Calculated properties

When RbLiNbCl6 (P-31c, #163) is calculated with r²SCAN+rVV10, the average electron effective mass is 17.00 m_0. When FeNiP (P4/nmm, #129) is calculated with DFT-r2SCAN, the width of the energy range where the principal components of Re ε differ in sign is 0.00 eV and the average imaginary part of the interband relative permittivity (800–2500 nm) is 37. We ran DFT-r2SCAN on V4Mn3Co (Pmmm, #47) and found that its L* is 77, its CIELAB a* (+ red, − green) is 0.00, its b* is -1 and its chroma (C*_ab) is 1. We ran r²SCAN+rVV10 on La2SnSe5 (Pbam, #55) and found that its Im ε_inter at ħω = 3 eV is 7.9 and its Im ε_inter at ħω = 5 eV is 11.